First-principles data

Compound; Space group; Theory; Modulus of rigidity [GPa]; Elastic modulus [GPa]
Ca2VO4; I4/mmm; r²SCAN+U; 81; 207
Tl₃GeTe₃; P1̄, No. 2; r2SCAN; 6; 16
BaSb₂O(BO₃)₂; P6₃/m, No. 176; r²SCAN+rVV10; 18; 49
Bi₃SbO₇; P1̄, No. 2; r2SCAN; 45; 115
Co₁₅AgB₁₆; Cm, No. 8; r2SCAN; 143; 371
Sc2Pd21P6; Fm-3m; r2SCAN; 47; 130
LaSbS₃; P2₁2₁2₁, No. 19; r2SCAN; 20; 51
NaAu₉Zn₃; C2/m, No. 12; r2SCAN; 21; 60
Na₂Zn₂O₃; P4₃2₁2, No. 96; r2SCAN; 33; 87
Ni2Pt3; P-1; r2SCAN; 81; 217
YTaN₂; Pnma, No. 62; r2SCAN; 154; 378
ScZr2N2; Immm; r2SCAN; 98; 246
Li7W5O16; P-1; r²SCAN+U; 40; 103
C₂O₂N₂Br₂; P2₁/c, No. 14; r²SCAN+rVV10; 3; 9
Mo5Cr4; I4/mmm; LDA; 124; 326
ZrTiIr; Imma, No. 74; r2SCAN; 83; 216
Ti₄SnSi₇; P1̄, No. 2; r2SCAN; 97; 230
La₂SiAs; Cmcm, No. 63; r2SCAN; 38; 95
Lu₂UO₆; Immm, No. 71; r2SCAN; 79; 210
Sc10Sn3Sb3; P-62m; r²SCAN+rVV10; 53; 130
Nb₇Re; I4/mmm, No. 139; r2SCAN; 41; 114
Cd₂ZnTe₃; Cc, No. 9; r2SCAN; 17; 45
beta-sodium metaaluminate; -; r2SCAN; 47; 119
CaYBiS₄; P2/m, No. 10; r²SCAN+rVV10; 33; 82
Ta₂Ir₃B₅; Imm2, No. 44; r2SCAN; 191; 473
Co₁₆GeSi₁₅; Fm3̄m, No. 225; r2SCAN; 91; 239
Cr₂VO₆; P4₂/mnm, No. 136; r2SCAN; 118; 306
ScHf₅N₅; C2/m, No. 12; LDA; 156; 388
Hf2Ti3Ge4; P21/c; r2SCAN; 93; 229
gadolinium oxycyanamide; P3̄m1, No. 164; r2SCAN; 27; 74
LiPd₆Ge; Fm3̄m, No. 225; r2SCAN; 38; 106
Lu₂CdS₄ thiospinel; -; r2SCAN; 26; 70